Calculated properties

Crystal & Space group & System & Method & DOS within ~0.4 eV of E$_{F}$ [states/eV per atom] \\
\hline
CaScCu2Ge2 & P-3m1 & Ga substituting for Ge, 25% Ga & HSE06 & 0.292 \\